Q: What does LAK on r2SCAN geometries give for a Ga atom (bonded to 4 O; 3.41 Å from the defect) at an O vacancy holding one H (charge -1; as H on metal; the missing O was bonded to 2 In, 1 Ga and 1 Zn; nearest metals Zn at 1.9 Å, Ga at 2.0 Å, In at 2.6 Å, In at 2.8 Å and Ga at 3.2 Å) in low-density amorphous InGaZnO4 (5.53 g/cm³) (remark: such values missed their lab check; a learned potential made the glass; metals trap two of the electrons, and in HSE06 such forms are almost never as stable as charge +1)?
A: The ⁷¹Ga C_Q is -7.3 MHz.